Calculated properties

We ran harmonic transition-state theory on RPBE//rev-vdW-DF2 on the reaction CH3OH* → CH3O* + H* on Ir(111) precovered with 13.6 F per nm² (1.03 nm² cell) (remark: any barrier to entering the layer is left out) and found that its log10 of the reactive uptake coefficient at 300 °C, excluding site blocking by the layer is -10.2.
When the reaction AlH2(Me-amd)* → AlH2* + Me-amd* on Rh(111) (Me-amd: N,N'-dimethylacetamidinate) is calculated with harmonic transition-state theory on optB88-vdW//rev-vdW-DF2 (remark: the same calculation in rev-vdW-DF2 missed its lab check on barriers), the log10 of the reactive sticking coefficient at 300 °C is 0.0.